Calculated properties

(112̄0)-oriented ZnHgCdSe₃ surface (No. 156), 8.4 Å slab / HSE06 / electron affinity 4.1 eV